Calculated properties

rhombohedral SrCo$_3$ [#166]
functional: HSE12s
mean density of states in a window of roughly ±0.2 eV centred on E$_F$: 0.365 states/eV per atom
spin polarization around the Fermi energy: -9.56 %
largest atomic spin magnetic moment: 2.084 Bohr magnetons

tetragonal Ni$_2$TaAl [#123]
functional: DFT-LDA
mean density of states in a window of roughly ±0.2 eV centred on E$_F$: 0.661 states/eV per atom
⟨v$_F$⟩: 4.641 10⁵ m/s